DFT results

crystal & space group & case & theory & result \\
\hline
cubic zirconium aluminum nitride (Zr7AlN2) & Fm-3m, #225 & - & BEEF-vdW & cell volume per atom 18.6 A^3/atom \\
rhombohedral scandium chromium aluminum oxide (ScCr2AlO6) & R3, #146 & uniaxial ε_[0001] = +1.6%, ε_⊥ = 0 & CHGNet 0.3.0 (machine-learned potential) & E_strain 1.810 meV atom⁻¹; applied uniaxial stress (σ > 0 for tension) 3.487 GPa \\
W3PtS6Se2 & C2/m & - & r²SCAN+rVV10 & density of states within about 0.4 eV of the Fermi energy 0.369 states/eV per atom \\
rhombohedral ordered K0.5Na0.5SrCl3 & R3, #146 & - & r2SCAN meta-GGA & cell volume per atom 31.0 A^3/atom \\